crystal & space group & case & method & density of states N(E) averaged over approximately E$_F$ ± 0.4 eV [states/eV per atom] \\
\hline
TiSi$_4$TaC$_6$ & P3m1 & - & MS0 & 0.172 \\
Ta$_{15}$BiGa$_8$C$_8$ & P3m1 & - & DFT (LDA) & 0.362 \\
Hf$_2$TaSSe$_5$ & P3m1 & neutral S$_{Se}$ defect (site 5 of 5), 36-atom cell & HSE12s & 0.222 \\
ordered W$_{0.8}$Mo$_{0.2}$GeSi & Cm & neutral V$_{Ge}$ defect (next to 2 Ge, 3 Si and 5 W), 30-atom cell & HSEsol & 0.287 \\
Ti2In & Cmcm & Ga substituting for In, 1 in 12 & DFT-r2SCAN & 0.974 \\
Zr$_2$Cu$_2$P$_3$ & P$\bar{1}$ & - & DFT-HSE06 & 0.283 \\
Sc$_6$Al$_2$N & Fm$\bar{3}$m & neutral H$_{i}$ defect, 36-atom cell & LAK & 0.821 \\
Pd$_2$NiIn$_3$ & P4/mmm & - & DFT-HSE06 & 0.281 \\
HfZn$_8$ & I4/mmm & - & r²SCAN+SOC & 0.335 \\
Rh$_5$Al & Cmmm & Pb$_{Al}$ defect, 1 in 6 & r²SCAN+rVV10+SOC & 1.089 \\
NiAgCu$_2$In$_8$ & C222 & Li$_{Cu}$ defect (next to 8 In and 2 Ni), 1 in 6 & DFT-HSE06 & 0.327 \\
Ba$_2$Nb$_5$O$_9$ & P4/mmm & Sb$_{Nb}$ defect (5-fold site), 1 in 10 & r²SCAN+SOC & 0.205 \\